First-principles data

| Formula | Symmetry | System | Method | Remark | ²⁷Al isotropic hyperfine coupling constant [MHz] | b(²⁷Al) = (A∥ − A_iso)/2 [MHz] |
|---|---|---|---|---|---|---|
| wurtzite AlN | P63mc | Sc on Al's site next to Ti on Al's site, charge -1, spin 1, about Cs symmetry, nucleus: Al with 4 N at 1.81 to 1.91 Å, 3.18 Å from the atom with the most spin, mean of 2 alike | PBEsol on HSE06 geometries | the isotropic part lacks core polarization | 10.3 | 0.66 |
| alpha-Al2O3 | R-3c | Ca on Al's site, charge +2, spin 3/2, about C3 symmetry, nucleus: Al with 6 O at 1.85 to 1.97 Å, 1.88 Å from the atom with the most spin, mean of 3 alike | HSE | the ground state is unsure; the isotropic part lacks core polarization | -3.77 | 0.27 |